HSE06 run on C32H22As2N4O2 (P-1) finished: calculated energy band gap = 3.9 eV
r2SCAN run on VCrMnIr (F-43m) finished: mean Bader charge on vanadium atoms = 1.02 e, mean Bader charge on chromium atoms = 0.39 e, mean Bader charge on manganese atoms = 0.55 e, mean Bader charge on iridium atoms = -1.96 e
r²SCAN+U run on Cd1 Ni1 O4 Sn1 (Imma) finished: absolute local spin moment on Ni including SOC = 1.70 μB
r2SCAN run on CaCu3P2 (C2/m) finished: stiffness matrix element C11 = 184 GPa, stiffness matrix element C12 = 62.4 GPa, stiffness matrix element C13 = 71.7 GPa, stiffness matrix element C22 = 181 GPa, stiffness matrix element C23 = 56.3 GPa, stiffness matrix element C33 = 164 GPa